2H-WTe2, two-dimensional (2D) nanosheet, 1L by r2SCAN+rVV10 -> E_vac − E_CBM 3.72 eV
trigonal Ba2SeH2 (10-11) (No. 164), 17.3 Å thick by hybrid DFT (HSE06) -> E_vac − E_CBM 0.69 eV
monoclinic MoWSSe3 (No. 10), two-dimensional (2D) nanosheet, number of layers: 2 by HISS -> E_vac − E_CBM 4.06 eV
SrAu2SiSe4 (I222), (100) surface, 6.6 Å film by SCAN+rVV10 -> E_vac − E_CBM 3.20 eV
cubic Mg2Si (111), 7.3 Å thick by DFT (LDA) -> E_vac − E_CBM 2.93 eV
tetragonal InK3Br4 (100) (No. 139), 6.5 Å thick by DFT-PBEsol -> E_vac − E_CBM 1.60 eV
tetragonal Zr2N2O (100) (No. 139), 10.0 Å thick by HISS -> E_vac − E_CBM 1.89 eV
hexagonal SbSeCl (No. 186), two-dimensional (2D) nanosheet, number of layers: 3 by r2SCAN+D3(BJ) (remark: doubtful) -> E_vac − E_CBM 6.73 eV
trigonal TiW2SiC4 (11-20) (No. 156), 8.0 Å thick by optB86b-vdW -> E_vac − E_CBM 4.59 eV
monoclinic TeAsI (No. 11), two-dimensional (2D) nanosheet, number of layers: 3 by DFT (LDA) -> E_vac − E_CBM 4.46 eV
Ga2SnI6 (R3), sheet, 4 layers by HSE06+D3 -> E_vac − E_CBM 3.43 eV
In2AsBi (I-42d), (110) surface, 6.9 Å film by TASK -> E_vac − E_CBM 3.68 eV
trigonal RhNaRb2Cl6 (10-10) (No. 164), 6.0 Å thick by mBEEF -> E_vac − E_CBM 3.34 eV
trigonal SnInYBr6 (11-20) (No. 149), 3.7 Å thick by hybrid DFT (HSE06) -> E_vac − E_CBM 3.35 eV
monoclinic Y2Ba2O5 (010) (No. 12), 8.5 Å thick by DFT (r2SCAN) -> E_vac − E_CBM 0.70 eV
monoclinic AgLaBaS3 (010) (No. 11), 6.4 Å thick by DFT-PBEsol -> E_vac − E_CBM 2.86 eV
trigonal AlInBP3 (11-20) (No. 156), 3.7 Å thick by r2SCAN+D4 -> E_vac − E_CBM 3.97 eV
triclinic Te2As2S (No. 2), two-dimensional (2D) nanosheet, 1L by r2SCAN+D3(BJ)-ATM -> E_vac − E_CBM 4.79 eV
Ca2Zr3O8 (C2/m), (100) surface, 15.7 Å film by DFT (r2SCAN) -> E_vac − E_CBM 0.42 eV
rhombohedral AlGa4As4Sb (11-20) (No. 160), 6.1 Å thick by hybrid DFT (HSE06) -> E_vac − E_CBM 4.62 eV
tetragonal MgBa2S2I2 (100) (No. 139), 12.4 Å thick by DFT (r2SCAN) -> E_vac − E_CBM 2.19 eV
orthorhombic CdCa2O3 (001) (No. 71), 10.0 Å thick by DFT (LDA) -> E_vac − E_CBM 1.75 eV
Y2Se3 (Fddd), (001) surface, 12.1 Å film by DFT (r2SCAN) -> E_vac − E_CBM 3.38 eV
rhombohedral Ga3InPAs3 (11-20) (No. 160), 6.1 Å thick by hybrid DFT (HSE06) -> E_vac − E_CBM 4.55 eV